In$_5$PNSb$_3$ (R3m, #160) by PET-MAD-S 1.6 (machine-learned potential) => atomic volume 28.8 A^3/atom
C$_5$Si$_3$ (P3m1, #156), at 2 GPa by DFT (PBE) => atomic volume 9.1 A^3/atom
Tl2InGaSe4 (I-42m) by SevenNet-0 (machine-learned potential) => atomic volume 28.9 A^3/atom
ZnSnO$_2$ (Pmm2, #25), at 6 GPa by PBE+D3(BJ) => atomic volume 14.0 A^3/atom